TiCoNiZn(110) surface (F-43m), 10.2 Å film | r2SCAN | calculated band gap 0.00 eV